## Ru(0001), with a quarter layer of O in hcp hollows (2×2), surface Ru atom (bonded to 9 Ru, and to O of the adsorbate; 1.2 Å below the adsorbate-free surface's top heavy atom) beside the adsorbed product of the step H2O → OH* + H* (H2O dissociates at a bond to H), coverage 0.99 per nm²
r²SCAN on r²SCAN+rVV10 geometries results
remark: the product may have lower forms
Bader charge on Ru in the ground state: 0.19 e
final-state Bader charge of Ru, including the core-hole charge: -0.11 e

## bare, unpassivated (110) RuAl, surface Ru atom (bonded to 6 Al and 4 Ru, and to 2 C and Co of the adsorbate; 0.3 Å above the adsorbate-free surface's top heavy atom) beside reacted CoCp2 (split into C10H8Co (on Ru) and 2 × H (on Ru)), adsorption density 1.00 nm⁻²
r²SCAN on r²SCAN+rVV10 geometries results
remark: other products may be lower
Bader charge on Ru in the ground state: -1.17 e
final-state Bader charge of Ru, including the core-hole charge: -1.09 e

## Os [P6₃/mmc], substitutional Ru (Ru_Os)
r²SCAN results
q_Bader(Ru): 0.11 e
μ(Ru): 0.0 μ_B
defect relaxation volume: -0.5 Å3
shortest Ru-Os interatomic distance: 2.67 angstrom

## Ta [Im3̄m], Ru diffusion via vacancies, on the Ta sublattice, in a pair with one Ta vacancy
r²SCAN results
Q_B(Ru, TS) from Bader charge analysis: -1.16 e
magnetic moment of Ru at the transition state: 0.0 μ_B
relaxation volume at the saddle point: -11.5 Å3
shortest Ru-Ta interatomic distance at the saddle point: 2.71 angstrom

## extra Ru atom in porous organosilicate glass (SiCOH) with two methyl groups to three Si, q = 0, ensemble mean over amorphous models, lowest-energy site in each
r²SCAN results
remark: the glass is a bond-switching model
QTAIM charge of Ru: 0.05 e
total magnetization: 0 μ_B

## W [Im-3m], Ru on W's site at the top of the slip by 1/2[1-11] on (110)
r²SCAN results
Bader charge of Ru at the site nearest the fault plane: -0.75 e
distance between ruthenium and its closest atom, for Ru on the site nearest the fault plane: 2.649 angstrom
Bader charge of Ru far from the fault: -0.75 e
nearest-neighbor distance of Ru far from the fault: 2.753 angstrom
defect relaxation volume away from the fault, in the bulk-like region: -1.9 Å3

## amorphous GeSe₂ with one added Ru atom, q = +3, ensemble mean over amorphous models, lowest-energy site in each
r²SCAN results
remark: a learned potential made the glass; the guest binds to a flaw of the glass in some cells; charge or spin leaves the guest in some cells
QTAIM charge of Ru: 0.45 e
total magnetization: 1 μ_B

## TaC [Fm3̄m], Ru diffusion via vacancies, on the Ta sublattice, in a pair with one Ta vacancy
r²SCAN results
Bader charge of Ru in the lowest-energy configuration: 0.69 e
local magnetic moment on Ru in the most stable configuration: 0.0 μ_B
defect relaxation volume in the ground state: -3.7 Å3
shortest Ru-C distance in the lowest-energy state: 2.21 angstrom

## amorphous Ga₂O₃ with one added Ru atom, q = +1, ensemble mean over amorphous models, lowest-energy site in each
r²SCAN results
remark: a learned potential made the glass; an electronic state is unsure
QTAIM charge of Ru: 1.04 e
total magnetization: 2 μ_B

## bare amorphous InGaZnO4, Ru atom (bonded to 10 C, and to In of the surface) of intact adsorbed RuCp2, coverage 0.86 per nm²
r²SCAN on r²SCAN+rVV10 geometries results
remark: one small patch, and a learned potential made the glass; a bond of the surface opens
Bader charge on Ru in the ground state: 0.51 e
final-state Bader charge of Ru, including the core-hole charge: 0.29 e
increase in the adsorbate's Bader electron population with the core hole (an overestimate of the charge transfer): 0.22

## Ta2N [P-31m], Ru migration by the interstitial mechanism
r²SCAN results
Bader charge of Ru in the lowest-energy configuration: -1.21 e
local magnetic moment on Ru in the most stable configuration: 0.0 μ_B
defect relaxation volume in the ground state: 16.6 Å3
shortest Ru-Ta distance in the lowest-energy state: 2.39 angstrom
shortest Ru-N distance in the lowest-energy state: 2.57 angstrom

## hydroxylated (1̄11) surface of monoclinic HfO₂ with 2.3 terminal and 2.3 bridging OH groups per nm², Ru atom (bonded to 10 C) of intact adsorbed RuCp2, adsorption density 0.76 nm⁻²
r²SCAN on r²SCAN+rVV10 geometries results
Bader charge on Ru in the ground state: 0.61 e
final-state Bader charge of Ru, including the core-hole charge: 0.38 e
increase in the adsorbate's Bader electron population with the core hole (an overestimate of the charge transfer): 0.09

## Pt [Fm3̄m], cleavage along a (111) plane doped with Ru at Pt sites, Ru coverage 3.72 atoms nm⁻² or 1 per 4 primitive 1×1 cells of the plane, no net cell charge, cut through a 2.27 Å interlayer gap, Ru embedded in the bulk before separation
r²SCAN results
remark: a lower, probably false magnetic state was set aside
q_Bader(Ru): 0.49 e
shortest Ru-Pt interatomic distance: 2.737 angstrom
out-of-plane expansion at the sheet: -0.05 angstrom

## one Ru atom on free-standing pristine graphene, at 4% biaxial tension, adatom at its binding site
r²SCAN+rVV10 results
QTAIM charge of Ru: 0.52 e
Hirshfeld magnetic moment of Ru: 1.72 μ_B
total magnetization: 2 μ_B
nearest-neighbor Ru–C distance: 2.24 angstrom

## NbC [Fm3̄m], Ruᵢ migration
r²SCAN results
Bader charge of Ru in the lowest-energy configuration: 0.06 e
local magnetic moment on Ru in the most stable configuration: 0.0 μ_B
defect relaxation volume in the ground state: 23.5 Å3
shortest Ru-C distance in the lowest-energy state: 1.99 angstrom
shortest Ru-Nb distance in the lowest-energy state: 2.20 angstrom

## single Ru atom on freestanding 1H-MoTe₂ monolayer with one Te vacancy in the top Te layer, adatom arriving from the upper side, at its relaxed position
r²SCAN+rVV10 results
QTAIM charge of Ru: -0.32 e
Hirshfeld magnetic moment of Ru: 0.00 μ_B
total magnetization: 0 μ_B
nearest-neighbor Ru–Mo distance: 2.33 angstrom
nearest-neighbor Ru–Te distance: 2.84 angstrom